Simulation summary

LAK predicts that OPScZn in P4/nmm, tetragonal has a conduction-band effective mass of 1.27 m_e.
PBEsol predicts that ordered LiAlSe1.5Te0.5 in C2, monoclinic has a conduction-band effective mass of 0.35 m_e.
LAK gives Zn2GeSiN4 in I-42m a conduction-band effective mass of 0.28 m_e.
r²SCAN gives Hf2S8SnZr in C2/m, monoclinic (remark: doubtful: the gap is so narrow that the bands may be inverted) a conduction-band effective mass of 0.24 m_e.
r2SCAN+rVV10 gives GeNa2PbSe2Te2 in Fmm2, orthorhombic a conduction-band effective mass of 0.41 m_e.
r²SCAN predicts that CaMgP2Sr in Cmc21, orthorhombic has a conduction-band effective mass of 0.37 m_e.
LDA predicts that AgS2Y in C2/m, monoclinic (remark: doubtful) has a conduction-band effective mass of 0.79 m_e.
PBEsol+D3(BJ) gives AlAuS2 in P63/mmc, hexagonal a conduction-band effective mass of 0.31 m_e.
LDA predicts that ordered Ba0.25Sr0.75S in P4/mmm, tetragonal (remark: doubtful) has a conduction-band effective mass of 0.40 m_e.
r²SCAN predicts that O3PdSr in P6322, hexagonal (remark: doubtful) has a conduction-band effective mass of 2.16 m_e.
mBEEF gives Al2InO6Sc in P-3m1, trigonal a conduction-band effective mass of 0.49 m_e.
r2SCAN+D3(BJ) gives Bi3Br4SbTe4 in Cm, monoclinic a conduction-band effective mass of 0.51 m_e.
r²SCAN gives ordered Cd0.5Hg0.25Zn0.25Te in Pm, monoclinic a conduction-band effective mass of 0.06 m_e.
PBEsol gives AuCl2Cs4H in P2/m, monoclinic a conduction-band effective mass of 0.49 m_e.
LDA predicts that Rb2YScSe4 in P2/m (remark: doubtful) has a conduction-band effective mass of 0.63 m_e.
SCAN+rVV10 predicts that Na6OS2 in P-3m1, trigonal has a conduction-band effective mass of 0.30 m_e.